Crystal & Symmetry & Case & Theory & Remark & Result \\
\hline
KAuSe2 & P4/mbm, #127 & neutral Au vacancy defect, 32-site supercell & TASK & doubtful & total magnetization of the cell 0.333 μB; largest atomic spin magnetic moment 0.032 μB \\
ordered Ba0.75Sr0.25Mg2 & P3m1, #156 & substitutional K impurity at the Ba site (next to 3 Ba, 12 Mg and 1 Sr), 1-in-9 replacement & r²SCAN+SOC & - & average DOS within approximately ±0.4 eV of the Fermi level 0.737 states/eV per atom \\